Simulation summary

formula; symmetry; system; functional; result
ZnInGaO4 (zinc indium gallium oxide); R3m, rhombohedral; substitutional Mn impurity at the Ga site (MnGa); r2SCAN, against HSE06's band edges; "donor depth below Ec 1.97 eV; ionization energy of the deepest defect level, measured from the nearer band edge 1.04 eV; peak emission energy Eem of the defect 0.99 eV; defect capture barrier Eb (classical) 0.25 eV"
Sc6TeO12; R-3, rhombohedral; -; DD-r2SCANH with spin-orbit coupling; theoretical electronic band gap 6.40 eV